{"compound": "Y3Ta2N5O2", "space_group": "I4/mmm", "system": "at 10 GPa", "method": "GGA-PBEsol", "remark": "doubtful: the gap is so narrow that the bands may be inverted", "electron band mass [m_0]": 0.09}
{"compound": "F6 N1 Nb1 O2", "space_group": "C2/m, No. 12", "system": "under 1.5 GPa pressure", "method": "HSE06+D3(BJ)", "computed bandgap [eV]": 6.02}
{"compound": "Al1 Mo1 N3 Zr1", "space_group": "I4mm, No. 107", "method": "SCAN", "DOS within ~0.2 eV of EF [states/eV per atom]": 0.438}
{"compound": "Cs2 Hg1 Rb2 Sb2", "space_group": "R-3m, No. 166", "method": "GGA-PBEsol", "ΘD (elastic) [K]": 94.85}